Calculated properties

crystal; case; functional; remark; highest-frequency Γ mode without LO–TO splitting [cm^-1]
molybdenum diselenide; 2D form, +1% in-plane biaxial strain; r2SCAN; without LO-TO splitting; 350